Calculated properties

| crystal | symmetry | case | theory | lattice thermal conductivity along the a axis [W m⁻¹ K⁻¹] | LTC along the b-axis [W m⁻¹ K⁻¹] | c-axis phonon thermal conductivity k_ph [W m⁻¹ K⁻¹] |
|---|---|---|---|---|---|---|
| YAlGeO5 | No. 55 | for T = 300 K | r²SCAN | 9.3 | 11 | 12 |